Computed values

crystal, space group, theory, result
monoclinic VTiInBr6, C2, r²SCAN+U+rVV10, In 5s orbital occupancy per atom 1.9; band center ε_5s − E_VBM of occupied In states -2.79 eV; In 5p orbital occupancy per atom 0.8; Ti 3d orbital occupancy per atom 2.5; band center ε_3d − E_VBM of occupied Ti states -2.62 eV; V 3d orbital occupancy per atom 3.7
hexagonal Zn3RuY10, P63/mmc, r2SCAN meta-GGA, Y 4d orbital occupancy per atom 2.1; occupied Y 4d band center relative to the Fermi level -1.23 eV; Ru 4d orbital occupancy per atom 7.6; occupied Ru 4d band center relative to the Fermi level -2.29 eV; Zn 3d orbital occupancy per atom 9.9; occupied Zn 3d band center relative to the Fermi level -6.95 eV
CuAl2(SeO3)4, P21/c, r²SCAN+U+rVV10, O 2p orbital occupancy per atom 4.9; band center ε_2p − E_VBM of occupied O states -3.09 eV
hexagonal Pb3AgZr5, P63/mcm, r2SCAN meta-GGA, Zr 4d orbital occupancy per atom 3.1; occupied Zr 4d band center relative to the Fermi level -1.55 eV; Ag 4d orbital occupancy per atom 9.7; occupied Ag 4d band center relative to the Fermi level -5.41 eV; Pb 6s orbital occupancy per atom 1.4; occupied Pb 6s band center relative to the Fermi level -9.21 eV
tetragonal In3AgBa, I4mm, r2SCAN meta-GGA, In 5p orbital occupancy per atom 2.3; occupied In 5p band center relative to the Fermi level -2.48 eV
orthorhombic CsH3FPO4, Pbca, r2SCAN meta-GGA, Cs 5p orbital occupancy per atom 6.0; band center ε_5p − E_VBM of occupied Cs states -5.27 eV; H 1s orbital occupancy per atom 0.3; band center ε_1s − E_VBM of occupied H states -6.92 eV; P 3p orbital occupancy per atom 1.1; band center ε_3p − E_VBM of occupied P states -4.87 eV
monoclinic In5Zn2Hf4, P2/m, r2SCAN meta-GGA, In 5p orbital occupancy per atom 2.3; occupied In 5p band center relative to the Fermi level -3.23 eV
orthorhombic GaBa4O, Pmn21, r2SCAN meta-GGA, Ba 5p orbital occupancy per atom 5.9; occupied Ba 5p band center relative to the Fermi level -14.23 eV; Ga 4s orbital occupancy per atom 1.7; occupied Ga 4s band center relative to the Fermi level -5.30 eV; Ga 4p orbital occupancy per atom 3.3; occupied Ga 4p band center relative to the Fermi level -0.58 eV
tetragonal Cu4Mo, I4/mmm, r2SCAN meta-GGA, Mo 4d orbital occupancy per atom 5.4; occupied Mo 4d band center relative to the Fermi level -2.78 eV; Cu 3d orbital occupancy per atom 9.8; occupied Cu 3d band center relative to the Fermi level -3.12 eV
orthorhombic KCs2GeBr5, Cmc21, r²SCAN+rVV10, Cs 5p orbital occupancy per atom 6.0; band center ε_5p − E_VBM of occupied Cs states -7.55 eV; K 3p orbital occupancy per atom 6.0; band center ε_3p − E_VBM of occupied K states -13.06 eV; Ge 4s orbital occupancy per atom 1.9; band center ε_4s − E_VBM of occupied Ge states -6.51 eV
monoclinic Ga2AuPd, P21/m, r2SCAN meta-GGA, Pd 4d orbital occupancy per atom 9.3; occupied Pd 4d band center relative to the Fermi level -3.33 eV; Au 5d orbital occupancy per atom 9.6; occupied Au 5d band center relative to the Fermi level -5.24 eV; Ga 4s orbital occupancy per atom 1.2; occupied Ga 4s band center relative to the Fermi level -6.46 eV
Cs3CdMn2Cl9, P-3m1, r²SCAN+U+rVV10, Cl 3p orbital occupancy per atom 5.7; band center ε_3p − E_VBM of occupied Cl states -1.70 eV
tetragonal AlMnLaGe2, I-4m2, r2SCAN meta-GGA, La 5d orbital occupancy per atom 2.3; occupied La 5d band center relative to the Fermi level -2.67 eV; La 4f orbital occupancy per atom 0.2; occupied La 4f band center relative to the Fermi level -1.78 eV; Mn 3d orbital occupancy per atom 5.6; occupied Mn 3d band center relative to the Fermi level -3.18 eV
orthorhombic ThGdB8, Cmmm, r2SCAN meta-GGA, Gd 5d orbital occupancy per atom 1.9; occupied Gd 5d band center relative to the Fermi level -3.97 eV; Gd 4f orbital occupancy per atom 7.1; occupied Gd 4f band center relative to the Fermi level -5.24 eV; Th 6d orbital occupancy per atom 2.3; occupied Th 6d band center relative to the Fermi level -4.47 eV
Sr2Zn2SnSi, P-6m2, r2SCAN meta-GGA, Si 3p orbital occupancy per atom 4.2; occupied Si 3p band center relative to the Fermi level -2.20 eV
La2GaAl2, C2/m, r2SCAN meta-GGA, La 5d orbital occupancy per atom 2.1; occupied La 5d band center relative to the Fermi level -1.45 eV; La 4f orbital occupancy per atom 0.1; occupied La 4f band center relative to the Fermi level -1.17 eV; Ga 4s orbital occupancy per atom 1.0; occupied Ga 4s band center relative to the Fermi level -6.60 eV
AgInSiSe4, I-4, r²SCAN+rVV10, Ag 4d orbital occupancy per atom 9.8; band center ε_4d − E_VBM of occupied Ag states -2.86 eV; In 5s orbital occupancy per atom 1.0; band center ε_5s − E_VBM of occupied In states -5.98 eV; In 5p orbital occupancy per atom 1.6; Si 3p orbital occupancy per atom 2.3
orthorhombic Au2PdY, Fmmm, r2SCAN meta-GGA, Y 4d orbital occupancy per atom 2.2; occupied Y 4d band center relative to the Fermi level -3.25 eV; Pd 4d orbital occupancy per atom 9.4; occupied Pd 4d band center relative to the Fermi level -2.96 eV; Au 5d orbital occupancy per atom 9.6; occupied Au 5d band center relative to the Fermi level -4.84 eV
tetragonal BeMgGeO4, I-4, r2SCAN meta-GGA, Ge 4s orbital occupancy per atom 0.6; band center ε_4s − E_VBM of occupied Ge states -6.71 eV; Ge 4p orbital occupancy per atom 1.0; band center ε_4p − E_VBM of occupied Ge states -3.71 eV; O 2p orbital occupancy per atom 5.1; band center ε_2p − E_VBM of occupied O states -2.04 eV
rhombohedral Sn2MnZnO6, R3, r²SCAN+U, Sn 5p orbital occupancy per atom 0.9; band center ε_5p − E_VBM of occupied Sn states -4.87 eV; O 2p orbital occupancy per atom 5.1; band center ε_2p − E_VBM of occupied O states -3.50 eV
Ra2YbB6O12, R-3, r2SCAN meta-GGA, O 2p orbital occupancy per atom 4.2; occupied O 2p band center relative to the Fermi level -7.55 eV
Hf2Pt2AlBi, I-42d, r2SCAN meta-GGA, Bi 6s orbital occupancy per atom 1.6; band center ε_6s − E_VBM of occupied Bi states -11.70 eV; Bi 6p orbital occupancy per atom 3.6; band center ε_6p − E_VBM of occupied Bi states -3.52 eV
orthorhombic PtLaGe, Imm2, r2SCAN meta-GGA, La 5d orbital occupancy per atom 2.1; occupied La 5d band center relative to the Fermi level -3.06 eV; La 4f orbital occupancy per atom 0.2; occupied La 4f band center relative to the Fermi level -2.19 eV; Pt 5d orbital occupancy per atom 8.9; occupied Pt 5d band center relative to the Fermi level -3.51 eV
La2NiIrO6, P-1, r²SCAN+U, Ir 5d orbital occupancy per atom 6.7; band center ε_5d − E_VBM of occupied Ir states -3.53 eV; O 2p orbital occupancy per atom 4.9; band center ε_2p − E_VBM of occupied O states -3.89 eV
tetragonal Ni3Co5, I-4m2, r2SCAN meta-GGA, Co 3d orbital occupancy per atom 7.7; occupied Co 3d band center relative to the Fermi level -2.96 eV; Ni 3d orbital occupancy per atom 8.8; occupied Ni 3d band center relative to the Fermi level -2.33 eV
CsBiBe2Cl8, R-3, r²SCAN+rVV10, Cs 5p orbital occupancy per atom 6.0; band center ε_5p − E_VBM of occupied Cs states -5.75 eV; Bi 6s orbital occupancy per atom 2.0; band center ε_6s − E_VBM of occupied Bi states -9.24 eV; Bi 6p orbital occupancy per atom 1.8; Cl 3p orbital occupancy per atom 5.4
tetragonal Mn2LaAs2, I4/mmm, r2SCAN meta-GGA, La 5d orbital occupancy per atom 2.1; La 4f orbital occupancy per atom 0.2; occupied La 4f band center relative to the Fermi level -2.27 eV; Mn 3d orbital occupancy per atom 5.6; occupied Mn 3d band center relative to the Fermi level -3.62 eV; As 4s orbital occupancy per atom 1.6
L10 titanium aluminide, -, r2SCAN meta-GGA, Ti 3d orbital occupancy per atom 3.0; occupied Ti 3d band center relative to the Fermi level -1.34 eV; Al 3p orbital occupancy per atom 2.4; occupied Al 3p band center relative to the Fermi level -2.97 eV
orthorhombic Ir2RhCo2, Cmmm, r2SCAN meta-GGA, Co 3d orbital occupancy per atom 7.6; occupied Co 3d band center relative to the Fermi level -3.09 eV; Rh 4d orbital occupancy per atom 8.2; occupied Rh 4d band center relative to the Fermi level -3.20 eV; Ir 5d orbital occupancy per atom 8.0; occupied Ir 5d band center relative to the Fermi level -3.53 eV
rhombohedral Ir3AlBa2O12, R-3m, r2SCAN meta-GGA, O 2p orbital occupancy per atom 4.9; occupied O 2p band center relative to the Fermi level -3.74 eV
monoclinic GeAsP, C2, r²SCAN+rVV10, Ge 4s orbital occupancy per atom 1.3; band center ε_4s − E_VBM of occupied Ge states -8.96 eV; Ge 4p orbital occupancy per atom 2.5; As 4s orbital occupancy per atom 1.7; band center ε_4s − E_VBM of occupied As states -10.13 eV; As 4p orbital occupancy per atom 3.3
LiYCuIn, F-43m, r2SCAN meta-GGA, Y 4d orbital occupancy per atom 2.4; occupied Y 4d band center relative to the Fermi level -1.91 eV; Cu 3d orbital occupancy per atom 9.7; occupied Cu 3d band center relative to the Fermi level -3.15 eV; In 5s orbital occupancy per atom 1.2; occupied In 5s band center relative to the Fermi level -5.95 eV